Simulation summary

## NbN (space group P-6m2), Ca migration by the vacancy mechanism, on Nb's site, paired with a vacancy of Nb
optB86b-vdW on r2SCAN geometries results
remark: not checked against measurements; a structure wasn't relaxed in its final electronic state; activation energies built on it missed their lab check
migration barrier (within the (001) plane): 3.07 eV
upper bound on the migration barrier (in all three dimensions): 3.47 eV
top of the highest hop in which the guest moves (above the lowest guest-vacancy pair): 1.07 eV

## TiTaN2 (space group I4_1/amd), diffusion of N-site Ge via N vacancies, an ordered alloy
PBEsol on r2SCAN geometries results
remark: not checked against measurements; activation energies built on it missed their lab check
migration barrier (within the (001) plane): 2.81 eV
upper bound on the migration barrier (in all three dimensions): 2.81 eV
top of the highest hop in which the guest moves (above the lowest guest-vacancy pair): 3.00 eV

## Mo2C (dimolybdenum carbide) (space group Pbcn), vacancy-mediated migration of K, on Mo's site, paired with a vacancy of Mo, axes a < c < b
optB86b-vdW on r2SCAN geometries results
remark: not checked against measurements; activation energies built on it missed their lab check
migration barrier (along [20-1]): 4.59 eV
upper bound on the migration barrier (in all three dimensions): 4.69 eV
top of the highest hop in which the guest moves (above the lowest guest-vacancy pair): 3.70 eV

## Nb2N (diniobium nitride) (space group P-31m), interstitial Mn (Mn_i) diffusion
PBEsol on r2SCAN geometries results
remark: not checked against measurements
migration barrier (within the (001) plane): 0.71 eV
upper bound on the migration barrier (in all three dimensions): 1.25 eV
solution energy at the highest saddle (against bulk Mn): 5.24 eV
energy of the true interstitial above the lowest form, where it takes a host atom's site: 0.07 eV
migration barrier as a true interstitial, never resting on a host atom's site: 0.64 eV

## θ-Al2O3 (space group C2/m), S migration by the vacancy mechanism, path: the lowest for long-range travel along one line, on O's site, paired with a vacancy of O, charge +2
r2SCAN meta-GGA results
remark: not checked against measurements
migration barrier: 2.23 eV

## diffusion of the interstitial O along the coincidence interface of IrAl(110) with Ta-terminated WC-type TaN(0001), matched at 9:16 surface cells, rotated by 5.9°, TaN strained by -0.4% and -4.2%
RPBE results
remark: the same calculation in r2SCAN missed its lab check; an idealized interface
migration barrier (along [001]): 2.53 eV
migration barrier (along [1-10]): 2.53 eV
migration barrier in the easiest direction minus the bulk's: 2.29 eV
migration barrier in the easiest direction minus the bulk's, plus the segregation energy: -0.86 eV

## MoP (molybdenum phosphide) (space group P-6m2), vacancy-mediated migration of Cd, on Mo's site, paired with a vacancy of Mo
PBEsol on r2SCAN geometries results
remark: not checked against measurements; a structure wasn't relaxed in its final electronic state; a saddle isn't fully relaxed; activation energies built on it missed their lab check
migration barrier (within the (001) plane): 4.10 eV
upper bound on the migration barrier (in all three dimensions): 5.84 eV
top of the highest hop in which the guest moves (above the lowest guest-vacancy pair): 0.60 eV

## VN (vanadium nitride) (space group P-6m2), interstitial Li (Li_i) diffusion
PBEsol on r2SCAN geometries results
remark: not checked against measurements; a structure wasn't relaxed in its final electronic state
migration barrier (along [001]): 3.76 eV
upper bound on the migration barrier (in all three dimensions): 4.68 eV
solution energy at the highest saddle (against bulk Li): 7.09 eV